We ran HSEsol on a neutral niobium-site vacancy (site 2 of 2) in Nb$_2$MoVS$_8$ [#25] (24 atoms/cell) and found that its M$_{tot}$ per cell is 0.950 μB and its largest local magnetic moment (spin contribution) is 1.120 μB.
We ran HSE06+D3(BJ) on substitutional tin on the indium site (site 1 of 4) in In$_2$SeS [#186] (site fraction 1/24) (remark: doubtful: the k-mesh, or the interpolation on it, may be too coarse) and found that its M$_{tot}$ per cell is 0.500 μB and its largest local magnetic moment (spin contribution) is 0.097 μB.
When Pb substituting for Au in AuCl [I41/amd] (1 in 16) is calculated with vdW-DF-cx, the M$_{tot}$ per cell is 0.926 μB and the largest local magnetic moment (spin contribution) is 0.432 μB.
We ran WC on substitutional selenium on the iodine site in AgFeI$_4$ [#82] (doped with 25% selenium) (remark: not the ground state) and found that its M$_{tot}$ per cell is 3.95 μB and its largest local magnetic moment (spin contribution) is 3.019 μB.
We ran r2SCAN on substitutional gadolinium on the cadmium site in rock-salt cadmium sulfide (site fraction 1/16) (remark: doubtful) and found that its M$_{tot}$ per cell is 7.776 μB and its largest local magnetic moment (spin contribution) is 6.989 μB.
We ran r2SCAN+D3(BJ) on substitutional niobium on the silicon site in CdI2-type silicon disulfide (doped with 11.1% niobium) and found that its M$_{tot}$ per cell is 1 μB and its largest local magnetic moment (spin contribution) is 0.513 μB.
When a neutral oxygen-site vacancy (site 10 of 12) in PbBi$_3$Fe$_3$TiO$_{12}$ [#1] (40 atoms/cell) is calculated with PBEsol (remark: not the ground state), the M$_{tot}$ per cell is 28 μB and the largest local magnetic moment (spin contribution) is 3.577 μB.
We ran PBEsol on a neutral lutetium interstitial in La$_3$LuO$_6$ [#148] (40 atoms/cell) and found that its M$_{tot}$ per cell is 1 μB and its largest local magnetic moment (spin contribution) is 0.028 μB.
When substitutional oxygen on the fluorine site in NaLi$_2$MoF$_6$ [#148] (site fraction 1/24) is calculated with r2SCAN+D3(BJ), the M$_{tot}$ per cell is 11 μB and the largest local magnetic moment (spin contribution) is 1.982 μB.
When substitutional lead on the indium site (site 1 of 2) in In$_2$Ga$_2$SeTe$_3$ [#156] (site fraction 1/8) is calculated with r2SCAN+D3(BJ) (remark: doubtful: the moment doesn't fit the electron count, so bands are partly filled on this k-mesh), the M$_{tot}$ per cell is 0.557 μB and the largest local magnetic moment (spin contribution) is 0.135 μB.
We ran r2SCAN+D3(BJ) on substitutional nitrogen on the oxygen site (site 2 of 4) in monoclinic lithium barium phosphate (site fraction 1/24) and found that its M$_{tot}$ per cell is 1 μB and its largest local magnetic moment (spin contribution) is 0.545 μB.
We ran r2SCAN on a neutral O vacancy (5-fold site) in CsSr2Nb3O10 [P4/mmm] (32-atom cell) (remark: doubtful: the moment doesn't fit the electron count, so bands are partly filled on this k-mesh) and found that its M$_{tot}$ per cell is 0.561 μB and its largest local magnetic moment (spin contribution) is 0.072 μB.
When a neutral oxygen-site vacancy (4-fold site) in Sr$_2$CrTaO$_6$ [#87] (30 atoms/cell) is calculated with r2SCAN (remark: not the ground state), the M$_{tot}$ per cell is 9 μB and the largest local magnetic moment (spin contribution) is 2.826 μB.
We ran r2SCAN on Fe substituting for Al in α-Al2O3 [R-3c] (1 in 16) (remark: doubtful: two programs disagree under PBEsol) and found that its M$_{tot}$ per cell is 5 μB and its largest local magnetic moment (spin contribution) is 4.124 μB.
We ran r2SCAN on a neutral strontium-site vacancy in SrPb$_3$Te$_4$ [#65] (32 atoms/cell) (remark: doubtful: the moment doesn't fit the electron count, so bands are partly filled on this k-mesh) and found that its M$_{tot}$ per cell is 0.692 μB and its largest local magnetic moment (spin contribution) is 0.124 μB.
We ran PBEsol on substitutional bismuth on the magnesium site in Li$_2$MgBr$_4$ [#65] (site fraction 1/8) and found that its M$_{tot}$ per cell is 1 μB.